- GaAl3P4 (P-43m), K on Al's site, an ordered alloy: r2SCAN Bader charge of the K atom in charge state 0 0.73 e, Bader charge of the K atom in charge state -2 0.71 e